First-principles data

When PbZnSSe (space group P3m1) (+1.5% uniaxial strain parallel to [0001]) is calculated with LDA, the strain energy is 0.290 meV/atom and the σ_uniaxial (tensile > 0) is 0.262 GPa. We ran r²SCAN on SrGaGeH (space group P3m1) ((101̄0)-plane biaxial strain: +2%) and found that its strain energy is 4.568 meV/atom and its direction-averaged in-plane stress σ_ip (positive for tension) is 2.089 GPa. When TaNbP₄ (space group Cm) (+2.4% uniaxial strain parallel to [100]) is calculated with PET-MAD-S 1.6 (machine-learned potential), the strain energy is 7.089 meV/atom and the σ_uniaxial (tensile > 0) is 5.759 GPa. When BaCu₂PBr (space group I4mm) ((001)-plane biaxial strain: +2%) is calculated with PBE, the strain energy is 4.925 meV/atom and the direction-averaged in-plane stress σ_ip (positive for tension) is 1.670 GPa. We ran GFN1-xTB (tight binding) on Ge₃Si₅ (space group Cm) ((100)-plane biaxial strain: -1.5%) and found that its strain energy is 5.018 meV/atom and its direction-averaged in-plane stress σ_ip (positive for tension) is -2.292 GPa. We ran PET-OMat-S (machine-learned potential) on TiTaCo2Al8 (space group Imm2) (+3% biaxial strain in the (001) plane, other dimensions held) and found that its strain energy is 22.29 meV/atom and its direction-averaged in-plane stress σ_ip (positive for tension) is 7.502 GPa. When NaLiTaNbO₆ (space group R3) (+0.5% uniaxial strain parallel to [11̄00]) is calculated with PBE, the strain energy is 0.088 meV/atom and the σ_uniaxial (tensile > 0) is 0.760 GPa. When TiWO₅ (space group Pmm2) (-1.6% uniaxial strain parallel to [010]) is calculated with PBE, the strain energy is 2.385 meV/atom and the σ_uniaxial (tensile > 0) is -3.293 GPa.